Calculated properties

We ran r2SCAN+rVV10 on SrSe$_{3}$ in Aea2, No. 41 and found that its E$_{form}$ is -1.14 eV/atom.
When Ce$_{2}$Fe$_{2}$O$_{5}$S$_{2}$ in I4/mmm, No. 139 is calculated with r²SCAN, the E$_{form}$ is -2.32 eV/atom.
We ran r²SCAN on ScCuAl$_{5}$ in P4/mmm, No. 123 and found that its E$_{form}$ is -0.31 eV/atom.
We ran r²SCAN on CeCr$_{2}$B$_{6}$ in Immm, No. 71 and found that its E$_{form}$ is -0.58 eV/atom.
We ran r²SCAN on La$_{3}$Al$_{5}$ in Cmcm, No. 63 and found that its E$_{form}$ is -0.45 eV/atom.
When Sc5Sn2Sb in I4/mcm is calculated with r²SCAN, the E$_{form}$ is -0.73 eV/atom.
When Ca2AuSn2 in C2/m is calculated with r²SCAN, the E$_{form}$ is -0.78 eV/atom.
When Fr$_{2}$P$_{3}$ in Fmmm, No. 69 is calculated with r2SCAN+rVV10, the E$_{form}$ is -0.56 eV/atom.
We ran r²SCAN on CaCoRhB$_{2}$ in I$\bar{4}$m2, No. 119 and found that its E$_{form}$ is -0.45 eV/atom.
When PdPt$_{3}$Zn$_{7}$ in Cmcm, No. 63 is calculated with r²SCAN, the E$_{form}$ is -0.48 eV/atom.
We ran r²SCAN on Mg$_{4}$Cu$_{3}$ in I4/mmm, No. 139 and found that its E$_{form}$ is -0.04 eV/atom.
When Pu$_{2}$C$_{2}$Cl in C2/c, No. 15 is calculated with r²SCAN, the E$_{form}$ is -0.98 eV/atom.